Task: estimate the LDA result for Tl3Sr (space group Pm-3m) (compare: mixture).
Answer: volume in LDA 27.62 Å³ per atom and formation energy in LDA -0.337 eV per atom